DFT results

r²SCAN gives neutral Cu on the Sr site (site 2 of 2) in Sr2CuO2ClI in No. 107 (35-atom supercell) a density of states within about 0.4 eV of the Fermi level of 0.187 states/eV per atom.
PBEsol gives CaCuBi in No. 62 a shear modulus (Hill average) of 30.75 GPa, a Young's modulus (Hill average) of 77.80 GPa, a Poisson's ratio (Hill average) of 0.265, a longitudinal speed of sound in a polycrystal of 3.578 km/s, a transverse speed of sound in a polycrystal of 2.023 km/s and an elastic Debye temperature of 235.4 K.
r2SCAN-L gives neutral H at an interstitial site in Zr2RuGe2 in No. 127 (30-atom supercell) a density of states within about 0.4 eV of the Fermi level of 0.385 states/eV per atom.
PET-OMat-S (machine-learned potential) predicts that Ni substituting for Si in BaSi2 in P6/mmm (1 in 24) has a substitution energy of -0.96 eV.
LDA gives the (100) surface of Mg2AgGaS4 in I-42m (11.4 Å film) (remark: doubtful: it includes the strain energy of another functional's geometry) a surface energy of 1.04 J/m2.
r2SCAN+SOC gives NbPt2Pd6(100) in No. 12 (thickness t = 11.1 Å) a work function of 4.69 eV.
r²SCAN predicts that a Ta substitutional on vanadium (site 1 of 3) in NbVNi in No. 38 (on 1 of 12 sublattice sites) has a density of states within about 0.4 eV of the Fermi level of 1.077 states/eV per atom.
r²SCAN predicts that Ca2MgIn3Zn8 in No. 115 (remark: doubtful) has a density of states within about 0.4 eV of the Fermi level of 0.356 states/eV per atom.
PBEsol+DMFT predicts that a film with its surfaces parallel to the (110) planes of Fe4Ir (thickness ≈ 9 Å, indexed as {310} in the underlying cubic cell) has a largest lasting moment of a d shell in the paramagnet of 2.723 μB and a largest instantaneous moment of a d shell of 2.889 μB.
HLE17 predicts that a nanosheet of La2GeI2 in No. 164 (layer number N = 1) has a computed band gap of 0.82 eV.
r2SCAN0 gives Ba6Ni2SiO7 in No. 1 (dopants close together) a computed widest gap near the Fermi level of 2.450 eV, a computed gap between filled and empty levels of 2.450 eV, a net spin moment of the cell of 6 μB and a largest spin moment on one atom of 1.638 μB.
r²SCAN gives Gd substituting for La in La2Ir4Sn3Sb in C222 (1 in 6) a substitution energy of 0.62 eV.
WC gives neutral Ni on the Mg site in SrMgNiGa in No. 160 (32-atom simulation cell, with respect to the elemental phases) (remark: doubtful: it includes the strain energy of another functional's geometry) a formation energy of 0.40 eV.
WC gives an Au substitutional on Pd in PdCuIn4 in No. 97 (doped with 25% gold) a density of states within about 0.4 eV of the Fermi level of 0.389 states/eV per atom.
r2SCAN+D3(BJ) predicts that neutral interstitial Al in In3AlPAs3 in No. 6 (32-atom simulation cell, with respect to the elemental phases) has a formation energy of 3.42 eV.
r2SCAN+rVV10 gives TiRhCoZn(110) in No. 216 (thickness t = 10.4 Å) a work function of 4.63 eV.
PET-OMat-S (machine-learned potential) predicts that Ca3Zn2Si4 in No. 12 has a shear modulus (Hill average) of 41.66 GPa, a Young's modulus (Hill average) of 100.4 GPa, a Poisson's ratio (Hill average) of 0.205, a longitudinal speed of sound in a polycrystal of 5.966 km/s, a transverse speed of sound in a polycrystal of 3.635 km/s and an elastic Debye temperature of 431.5 K.
r²SCAN gives Rb2P2MnS6(010) in No. 14 (thickness t = 12.2 Å) a net magnetic moment of 0.45 μB/atom.
optB86b-vdW gives TiWMoAl in No. 216 a density of states within about 0.4 eV of the Fermi level of 0.912 states/eV per atom.
BEEF-vdW gives Hf3Ta4TiSi4 in Amm2 a density of states within about 0.4 eV of the Fermi level of 0.549 states/eV per atom and an energy of mixing from TaTiSi and HfTaSi in the P4/mbm structure of 5.472 meV/atom.
r²SCAN gives ramsdellite titania(100) (thickness t = 4.7 Å) an ionization energy of 8.39 eV. In experiments on TiO2 (anatase, I41/amd), the ionisation energy is 7.3 eV (valence band maximum relative to vacuum).
PBEsol gives the (110) surface of PdAl4Si in I41/amd (4.2 Å film) a density of states within about 0.2 eV of the Fermi level of 0.421 states/eV per atom.
LDA gives a Sb substitutional on P in Ag5PO4Te in No. 129 (on 1 of 4 sublattice sites) a computed gap between filled and empty levels of 0.049 eV.
PET-OMAD-S (machine-learned potential) predicts that BaSrGe3(001) in No. 63 (thickness t = 4.2 Å) has a surface energy of 0.60 J/m2.
rSCAN gives MnSnNi6 in Fm-3m (remark: doubtful: it includes the strain energy of another functional's geometry) an energy of mixing from MnNi3 and SnNi3 in the Pm-3m structure of 38.40 meV/atom.
LDA predicts that germanium monotelluride(110) in No. 83 (thickness t = 13.8 Å) (remark: doubtful: it includes the strain energy of another functional's geometry) has a surface energy of 0.27 J/m2.
HSE06 predicts that silver aluminum disulfide in No. 33 has a lattice constant a of 6.627 Å, a lattice constant b of 8.033 Å, a lattice constant c of 6.459 Å, a density of 3.844 g/cm³, a mean distance to the nearest neighbour of 2.329 Å and a shortest distance between two atoms of 2.250 Å. Experimentally, AgAlS2 (chalcopyrite, I-42d) has a density of 3.94 g/cm³.
r²SCAN gives a film with its surfaces parallel to the (001) planes of Rh2B (thickness ≈ 8 Å) a work function of 5.04 eV.
r²SCAN gives a neutral missing Sb atom in Zr5Sb3S in No. 162 (54-atom supercell) a density of states within about 0.4 eV of the Fermi level of 0.561 states/eV per atom.
r²SCAN predicts that BaSr3IrS6 in No. 167 has a formation energy of -1.77 eV/atom.
r²SCAN predicts that a Zn substitutional on Ga in AgCuGa in No. 187 (on 1 of 12 sublattice sites) (remark: doubtful) has a substitution energy of -0.30 eV.
r²SCAN gives a Sb substitutional on As in Sc3AsTe3 in No. 11 (on 1 of 4 sublattice sites) a substitution energy of 0.99 eV.